Calculated properties

PrTeCl (P4/nmm), (101) surface, ending in Te over Cl, from the bulk band edges
functional: DFT-HSE06
remark: 4f levels left out
conduction band minimum below the vacuum level: 5.0 eV

SnPO₃F (P2₁/c), (121) slab, 2 O termination above O, from the bulk band edges
functional: DFT-HSE06
conduction band minimum below the vacuum level: 2.6 eV

La2ZnSnO6 (R-3), (0001) surface, ending in half a plane of Zn over LaO3, from the bulk band edges
functional: DFT-r2SCAN
conduction band minimum below the vacuum level: 1.4 eV

orthorhombic AgF₂, (010) slab, F termination above Ag, from the bulk band edges
functional: DFT-HSE06
conduction band minimum below the vacuum level: 6.5 eV

MgNb₂O₄ (Pbcm), (011) slab, a half-occupied layer of Nb termination above 2 O, from the bulk band edges
functional: DFT-r2SCAN
conduction band minimum below the vacuum level: 2.0 eV

Bi₅Nb₃O₁₅ (Pnc2), (010) slab, O termination above a half-occupied layer of O and O, from the bulk band edges
functional: DFT-HSE06
conduction band minimum below the vacuum level: 5.0 eV

CoC₄N₆ (Pnnm), (100) slab, N (out of 3 N) termination above a half-occupied layer of C, 2 N (out of 3 N) and Co, from the bulk band edges
functional: DFT-r2SCAN
conduction band minimum below the vacuum level: 5.2 eV

KCa(NH₂)₃ (P2₁/c), (100) slab, a half-occupied layer of H termination above a half-occupied layer of H and N, from the bulk band edges
functional: DFT-HSE06
conduction band minimum below the vacuum level: 0.8 eV

Sr8N4S (F-43m), (311) surface, ending in half a plane of Sr over N, 2 Sr, Sr and Sr, from the bulk band edges
functional: r2SCAN+rVV10
conduction band minimum below the vacuum level: 1.7 eV

Na2CO3 (C2/m), (110) surface, ending in half a plane of Na over O, from the bulk band edges
functional: DFT-HSE06
conduction band minimum below the vacuum level: -0.7 eV

YPtSb (F4̄3m), (311) slab, Y termination above Sb, from the bulk band edges
functional: DFT-r2SCAN
conduction band minimum below the vacuum level: 2.3 eV

Au2S (Pn-3m), (100) surface, ending in half a plane of Au over S, from the bulk band edges
functional: DFT-r2SCAN
conduction band minimum below the vacuum level: 4.2 eV

Li₃NbO₄ (P2/c), (101̄) slab, Li₃NbO₄ termination above Li₃NbO₄, from the bulk band edges
functional: DFT-HSE06
conduction band minimum below the vacuum level: 2.2 eV

HgBeS₂ (I4̄2d), (101) slab, a half-occupied layer of S termination above Hg, from the bulk band edges
functional: DFT-r2SCAN
conduction band minimum below the vacuum level: 4.7 eV

Sb₂Te₃ (P3̄m1), (011̄3) slab, Te termination above Sb, from the bulk band edges
functional: r2SCAN+rVV10
conduction band minimum below the vacuum level: 4.2 eV

cubic In₂O₃, (201) slab, a half-occupied layer of O termination above O (out of InO₂), In, InO (out of InO₂), a half-occupied layer of O and O, from the bulk band edges
functional: DFT-r2SCAN
conduction band minimum below the vacuum level: 5.4 eV
measured: In2O3 (Ia-3): electron affinity 4.5 eV

calcite-type VBO₃, (101̄1) slab, a half-occupied layer of BO termination above O, from the bulk band edges
functional: DFT-HSE06
conduction band minimum below the vacuum level: 4.3 eV

CuO (P42/mmc), (201) surface, ending in Cu over O, from the bulk band edges
functional: DFT-HSE06
conduction band minimum below the vacuum level: 4.0 eV

Ba₂BiIrO₆ (P1̄), (110) slab, 2 O termination above BiIr, from the bulk band edges
functional: DFT-HSE06
conduction band minimum below the vacuum level: 4.5 eV

BaCa₂Ge₃O₉ (P1̄), (010) slab, O termination above O, Ba, Ge and O, from the bulk band edges
functional: DFT-r2SCAN
conduction band minimum below the vacuum level: 2.7 eV

Ca₆ZrSe₈ (Fm3̄m), (210) slab, Se termination above 2 Ca (out of Ca₄Se₂), Se, ZrSe₂ (out of Ca₂ZrSe₂) and Se, from the bulk band edges
functional: DFT-HSE06
conduction band minimum below the vacuum level: 3.1 eV

Sr3LaP3 (P213), (110) surface, ending in P over Sr2P, from the bulk band edges
functional: r2SCAN+rVV10
conduction band minimum below the vacuum level: 2.2 eV

Mg₅TeSe₄ (I4̄m2), (001) slab, a half-occupied layer of Mg termination above Te, from the bulk band edges
functional: DFT-HSE06
conduction band minimum below the vacuum level: 2.6 eV

BaNd₂NiO₅ (Immm), (011) slab, a half-occupied layer of Ba termination above O, from the bulk band edges
functional: r2SCAN+U
remark: 4f levels left out
conduction band minimum below the vacuum level: 0.5 eV

CsNiCl₃ (P6₃/mmc), (101̄0) slab, Cs termination above Cl, from the bulk band edges
functional: DFT-HSE06
conduction band minimum below the vacuum level: 2.2 eV

Sr₂InOsO₆ (P2₁/c), (001) slab, O termination above 2 Sr, from the bulk band edges
functional: DFT-r2SCAN
conduction band minimum below the vacuum level: 1.6 eV

Zr₂O(AsO₄)₂ (C2/m), (201̄) slab, O termination above O and As, from the bulk band edges
functional: DFT-r2SCAN
conduction band minimum below the vacuum level: 3.2 eV

Ca₂MgSi₂O₇ (P4̄2₁m), (001) slab, a half-occupied layer of Ca termination above 2 O, from the bulk band edges
functional: DFT-HSE06
conduction band minimum below the vacuum level: -1.4 eV

RbNa₂NiO₂ (I4/mmm), (101) slab, a half-occupied layer of Rb termination above Na, from the bulk band edges
functional: DFT-HSE06
remark: The ionisation energy lies outside the usual range, so it may be wrong
conduction band minimum below the vacuum level: -1.0 eV

cubic BaTiO3 (Pm-3m), (211) surface, ending in half a plane of O over BaTiO, from the bulk band edges
functional: DFT-r2SCAN
conduction band minimum below the vacuum level: 3.9 eV
measured: BaTiO3 (phase not stated): electron affinity 3.82 eV (conduction band minimum relative to vacuum)

CaFe3Ti4O12 (Im-3), (211) surface, ending in O over O and O, from the bulk band edges
functional: r2SCAN+U
conduction band minimum below the vacuum level: 4.5 eV

AgGaGeSe₄ (I4̄), (001) slab, 2 Se termination above AgGa, from the bulk band edges
functional: r2SCAN+rVV10
conduction band minimum below the vacuum level: 4.3 eV